Calculated properties

ScSnTe (P4/nmm) was studied in DFT (LDA), where its density of states N(E) averaged over approximately E_F ± 0.4 eV equals 0.505 states/eV per atom.
the monoclinic CaLa2Ni4Ga2 (010) surface (C2/m) (6.2 Å thick film) was studied in hybrid DFT (HSE06), where its density of states N(E) averaged over approximately E_F ± 0.2 eV equals 0.544 states/eV per atom.
triclinic ordered WTe0.75Se2.25 (P1) was studied in hybrid DFT (HSE06) (remark: doubtful: it includes the strain energy of another functional's geometry), where its formation energy equals -0.2 eV/atom.
C substituting for N (site 2 of 4) in ZrTi2N3 (P-3m1) (1 in 24) was studied in AM05, where its density of states N(E) averaged over approximately E_F ± 0.4 eV equals 0.372 states/eV per atom.
The (001) surface of AgBS2 (C2/c) (11.6 Å film) was studied in hybrid DFT (HSE06), where its ionization potential equals 6.8 eV.
Within vdW-DF-C09, the monoclinic CsRbSb2S4 (100) surface (C2) (15.8 Å thick film) is found to have an ionization potential of 4.1 eV.
Within DFT (r2SCAN), the (11-20) surface of SrLaZn2Si2 (P-3m1) (6.3 Å film) is found to have a surface energy of 1.2 J/m^2.
Within PBEsol+D3(BJ), orthorhombic K2Rb3AuO2Te (Pmm2) (remark: doubtful) is found to have an average electron effective mass of 0.94 m_e.
Within DFT (r2SCAN), a neutral S vacancy in La2OS2 (Ibam) (30-atom cell) (remark: doubtful: the moment doesn't fit the electron count, so bands are partly filled on this k-mesh) is found to have a total magnetic moment per cell of 1.088 μ_B and a largest local magnetic moment (spin contribution) of 0.037 μ_B.
Hf replacing vanadium in V2AlC MAX phase (P6_3/mmc) (site fraction 1/16) was studied in DFT (r2SCAN), where its density of states N(E) averaged over approximately E_F ± 0.4 eV equals 0.524 states/eV per atom.
monoclinic TaPd3 (P2_1/m) was studied in DFT (r2SCAN), where its lattice constant a equals 4.860 Å, its cell parameter along the b axis equals 5.496 Å and its lattice parameter c equals 9.265 Å.
Within DFT (PBEsol), a neutral vacant Fe site in tetragonal FePtNi2 (P4/mmm) (32-site supercell, all Δμ = 0 relative to the elemental phases) is found to have an E_form of 1.5 eV.
A neutral Si vacancy (site 3 of 4) in Sn4Si4CGe7 (Pm) (32-atom cell) was studied in DFT (PBEsol), where its average displacement of first-nearest-neighbor atoms away from the defect site equals -0.499 Å and its largest displacement of a host atom equals 1.731 Å.
the monoclinic CsTlTeSe2 (010) surface (C2/m) (10.7 Å thick film) was studied in PBEsol+D3(BJ), where its electron affinity (EA) equals 2.8 eV.
Within rev-vdW-DF2, triclinic Ta9As2Te16 (P1) (pair in the close arrangement) is found to have a density of states N(E) averaged over approximately E_F ± 0.4 eV of 0.418 states/eV per atom.
monoclinic Mg2Zn3S4O (C2) was studied in hybrid DFT (HSE06), where its average distance from O to its 4 nearest neighbors equals 2.017 Å and its average distance from S to its 4 nearest neighbors equals 2.383 Å.